Gd$_{2}$Cu$_{2}$Sn (P4/mbm, tetragonal) | DFT-r2SCAN | formation energy: -0.46 eV per atom
Ti$_{3}$GeN$_{2}$ (P6$_{3}$/mmc, hexagonal) | DFT-r2SCAN | shear modulus: 125 GPa | Young's modulus: 313 GPa
AgCuAl$_{2}$S$_{4}$ (I$\bar{4}$2m, tetragonal) | the Bethe-Salpeter equation for an X-ray absorption spectrum (on r²SCAN's bands) | cross-section at the first peak of the S K edge by the Bethe-Salpeter equation: 0.26 Mb
Mg$_{8}$Ru (I4/mmm, tetragonal) | phonons alone in r²SCAN, at 300 K | mean free path of electrons at 300 K in r2SCAN, with any correction for spin-orbit coupling: 17.1 nm | phonon-limited resistivity at 300 K in r2SCAN, with any correction for spin-orbit coupling: 14.03 μΩ cm
NaInSe$_{2}$ (R$\bar{3}$m, rhombohedral) | r²SCAN+rVV10 | hole mass in the heaviest direction: 4.02 mₑ | holes' distance to the next band at their edge: 0.67 eV | holes' least distance to the next band, among the states near their edge: 0.00 eV | distance from the holes' edge to the other spin's: 0.00 eV
Pd$_{2}$Zn (I4/mmm, tetragonal) | anisotropic Eliashberg theory in r²SCAN | superconducting temperature by anisotropic Eliashberg theory in r2SCAN, with any correction for spin-orbit coupling: 0.0 K
ZnNiGe$_{2}$O$_{6}$ (C2/c, monoclinic) | r²SCAN+U | calculated least direct gap: 2.62 eV | calculated band gap with spin-orbit coupling: 2.59 eV
AgAl$_{3}$As$_{2}$Te$_{2}$ (P$\bar{4}$m2, tetragonal) | DD-r²SCANH with spin-orbit coupling | calculated band gap: 1.72 eV
Li$_{2}$MgO$_{2}$ (P$\bar{3}$m1, trigonal) | PBEsol, with HSE06's band energies | weighted electron mobility, the mobility times the density-of-states mass to the power 3/2: 46 cm²/(V s) | electron mobility along c, where the crystal is tetragonal, trigonal or hexagonal: 140 cm²/(V s)
Cu$_{2}$MgGeTe$_{4}$ (I$\bar{4}$2m, tetragonal) | r²SCAN+rVV10 | lattice thermal conductivity along a at 300 K by the Boltzmann equation in r2SCAN: 6.68 W/(m K) | lattice thermal conductivity along b at 300 K by the Boltzmann equation in r2SCAN: 6.68 W/(m K) | lattice thermal conductivity along c at 300 K by the Boltzmann equation in r2SCAN: 5.22 W/(m K) | free path beyond which half of the heat is carried at 300 K by the Boltzmann equation in r2SCAN: 93.8 nm | mean lattice thermal conductivity with one isotope of each element at 300 K by the Boltzmann equation in r2SCAN: 6.31 W/(m K) | share of the heat-carrying phonons' scattering that is by four-phonon collisions at 300 K by the Boltzmann equation in r2SCAN: 18.0 %
Y$_{2}$ZrO$_{5}$ (Pnma, orthorhombic), temperature: 300 | DFT-r2SCAN | lattice thermal conductivity in r2SCAN at 300 K in the best direction: 8.07 W/(m K) | mean lattice thermal conductivity with one isotope of each element at 300 K by the Boltzmann equation in r2SCAN: 5.60 W/(m K) | share of the heat-carrying phonons' scattering that is by four-phonon collisions at 300 K by the Boltzmann equation in r2SCAN: 4.0 % | free path beyond which half of the heat is carried at 300 K by the Boltzmann equation in r2SCAN: 39.0 nm | lattice thermal conductivity along a at 300 K by the Boltzmann equation in r2SCAN: 4.32 W/(m K) | lattice thermal conductivity along b at 300 K by the Boltzmann equation in r2SCAN: 8.07 W/(m K)
(11$\bar{2}$0)-oriented YSc$_{3}$Ni$_{4}$ surface (R$\bar{3}$m, rhombohedral), ISPIN = 1 | DFT-r2SCAN | work function: 3.41 eV